First-principles data

Q: What does GGA-PBEsol give for W vacancies on Si-terminated WSi2(101) (C11b) (most stable termination, unreconstructed) (remark: not checked against measurements; a lower form of the defect may exist; may depend on the cell's size; may not be converged with the cell's size; uses lower magnetic states in which it wasn't relaxed; this ideal face wouldn't be stable in equilibrium)?
A: The effective formation energy at 300 °C relative to the stoichiometric bulk crystal is 1.29 eV.